DFT results

According to r²SCAN, an O atom (bonded to 1 In, 1 Ga and 1 Zn at 1.85 to 2.12 Å) in InGaZnO$_4$ (amorphous) (quenched structure 3, no defects) (remark: such values missed their lab check; a learned potential made the glass) has a ¹⁷O NMR quadrupolar coupling parameter C_Q of 5.02 MHz and a quadrupole asymmetry parameter η of 0.53.